Calculations on hexagonal chromium bromide (CrBr₃) (space group #193) with r2SCAN+U+rVV10 yield a formation energy of -0.96 eV atom⁻¹. In experiments on CrBr3 (R-3), the formation enthalpy is -433 kJ/mol (298 K).
With r2SCAN+rVV10, we obtain for Mg2GeO4 (space group Pnma) a shear elastic modulus of 76 GPa and an elastic modulus of 190 GPa. Experiment gives it a shear modulus of 72 GPa (olivine, single crystal, 298 K, isotropic average).
Calculations on the (110) surface of chalcopyrite LiInSe2 (space group I-42d) with DFT-r2SCAN yield an ionization potential of 6.22 eV.
Calculations on monoclinic manganese titanium sulfide (Mn₂TiS₄) (space group #8) with DFT-r2SCAN yield a shear elastic modulus of 32 GPa and an elastic modulus of 82 GPa.
Calculations on a (310) slab of tetragonal iron nickel boride (Fe₂NiB) (space group #82) with DFT-r2SCAN yield a specific surface energy of 2.59 J m-2.
Calculations on tetragonal Zr₂MoIn intermetallic (space group #123) with DFT-r2SCAN yield a net magnetization of 0.00 Bohr magnetons per atom.
Calculations on monoclinic Sc₃AsS₂ (space group #12) (spin-orbit: if heavy) with anisotropic Eliashberg theory in r2SCAN yield an anisotropic Eliashberg Tc (r2SCAN, with any spin-orbit correction) of 0.8 K.
Calculations on the (010) surface of Cu2BS3 (space group Cmc21) with DFT-r2SCAN yield a work function φ of 5.72 eV.